Calculated properties

Heusler Cu$_2$InSc
functional: WC
density of states within about 0.2 eV of the Fermi level: 0.378 states/eV per atom
mean Fermi velocity: 5.926 10⁵ m/s

CuNiTaZn [F$\bar{4}$3m]
functional: LDA
density of states within about 0.2 eV of the Fermi level: 0.369 states/eV per atom
mean Fermi velocity: 3.685 10⁵ m/s

ZnZr3N [Pmmm]
functional: GAM
density of states within about 0.2 eV of the Fermi level: 0.599 states/eV per atom

platinum monoboride [I4/mmm]
functional: BLYP
density of states within about 0.2 eV of the Fermi level: 0.124 states/eV per atom